Computed values

crystal & symmetry & case & theory & result \\
\hline
CdCa4Ba & P4/mmm & (001) in-plane biaxial strain of -1.5% & r2SCAN & mean atomic volume 40.7 Å³/atom \\
Pd7Sb & Fm-3m & - & HSEsol & K0 195 GPa \\